DFT results

orthorhombic Al₄InP₄Sb (space group Imm2); hybrid DFT (HSE06); calculated minimum direct band gap 1.128 eV
tetragonal GaRu₂La₂Si (space group P4mm), at the lattice parameters of La₂Ru₂SnSi; HSE12s+SOC; calculated electronic band gap 0.00 eV
tetragonal BiZnNaSb (space group I4/mmm); DFT (PBEsol); E_f -0.12 eV per atom
C3H6CrN2O6 (space group P21/m); rVV10 (remark: without LO-TO splitting); highest Γ-point phonon frequency 3486 cm⁻¹
cubic Cu₇W (space group Fm3̄m), at the lattice parameters of WCo₇; hybrid DFT (HSE06); calculated electronic band gap 0.00 eV
monoclinic NiPd₂Fe₃ (space group C2/m), 9 GPa; hybrid DFT (HSE06); net magnetic moment μ 1.81 μB/atom
RuNiCu (space group Imm2), +1.6% uniaxial strain along [010]; optB88-vdW; calculated electronic band gap 0.00 eV
tetragonal AlMn₂Ti (space group P4/mmm); rSCAN (remark: doubtful); DOS within ~0.2 eV of EF 0.421 states/eV per atom; avg. Fermi velocity vF 2.908 10⁵ m/s; spin polarization near the Fermi level -44.25 %; max. atomic spin moment ms 2.196 μB
In5Ga3P8 (space group C2/m); DFT-LDA (remark: doubtful: it includes the strain energy of another functional's geometry); E_f -0.03 eV per atom
tetragonal MnPb₄Se₂Te₃ (space group I4mm), (001) biaxial strain, ε = -1.2%; hybrid DFT (HSE06) (remark: not the ground state); max. atomic spin moment ms 4.662 μB; energy relative to the unstrained structure 3.410 meV atom⁻¹; mean in-plane stress (negative in compression) -1.523 GPa
VZn7 (space group Fm-3m); vdW-DF2; DOS within ~0.4 eV of EF 0.415 states/eV per atom
orthorhombic Zn₂Be₂STe₃ (space group Pmm2); hybrid DFT (HSE06); strong optical absorption onset E_onset at 10 μm⁻¹ 3.752 eV; reflectance at 589 nm 20.78 %; index of refraction n for 589 nm light 2.675; k (589 nm) 0.000; index of refraction n for 193 nm light 2.561; k (193 nm) 2.755